Computed values

Compound; Symmetry; System; Functional; Remark; Result; observed
silicon dioxide(100) slab; Pna21, no. 33; 12.7 Å thick film; DFT (r2SCAN); -; VBM depth below vacuum 7.19 eV; SiO2 (amorphous): ionisation energy = 9.4 eV
Sc3AlN4 (scandium aluminum nitride); I4/mmm, no. 139; -; DFT (PBEsol); -; calculated VBM–CBM gap 0.25 eV; -
Ta3N5; Cmcm; (001) surface, 10.2 Å film; DFT (LDA); doubtful: it includes the strain energy of another functional's geometry; γ_surf 2.17 J/m²; -
Li4SrSe2I2; P4/mmm; neutral I vacancy (4-fold site), 36-atom cell; HSE06@PBE; -; "calculated largest energy gap near the Fermi level 1.890 eV; calculated E_gap (HOMO-LUMO) 0.669 eV; net magnetic moment of the simulation cell (spin only) 1 Bohr magnetons; maximum local spin moment 0.021 Bohr magnetons"; -
Cs3K3ZnSe4 (cesium potassium zinc selenide); P63mc, no. 186; -; PET-OMat-S (machine-learned potential); -; cell volume per atom 37.8 Å³ per atom; -
NbMoS4; -; Bi substituting for Mo in a sheet, under -1% of biaxial strain in its plane, 16.7% Bi; DFT (PBE); -; work function φ 5.87 eV; -
Zr2Ta3 intermetallic; R-3m, no. 166; (0001)-oriented surface, 4.9 Å thick film; DFT (PBEsol); -; "average nearest-neighbour interatomic distance 2.647 Å; slab thickness d between the centres of the outermost atoms 3.795 Å; shortest interatomic distance 2.600 Å"; -
Na2AlGaSi4O12; C2, no. 5; -; DFT (PBE); -; "average bond length from Al to its 6 closest atoms 1.956 Å; average bond length from Ga to its 6 closest atoms 2.021 Å"; -
Ba2MoWO8; I-4; -; DFT (r2SCAN); doubtful: it includes the strain energy of another functional's geometry; ΔHf -2.82 eV/atom; -
TiNi2Al3 intermetallic; P-3m1, no. 164; neutral aluminum on the nickel site, 24 atoms per supercell, pure elements as reference; RPBE; doubtful: it includes the strain energy of another functional's geometry; ΔEf 0.64 eV; -
PdNi6AgIn4 intermetallic; Pmm2, no. 25; -; DFT (PBEsol); -; DOS within ~0.4 eV of EF 0.752 states/eV per atom; -
Ti2Ni2AlSb (titanium nickel aluminum antimonide); R3m, no. 160; zirconium incorporated on the titanium sublattice (site 1 of 2), 1 out of 8; DFT (LDA); doubtful: it includes the strain energy of another functional's geometry; substitution energy E_sub -0.16 eV; -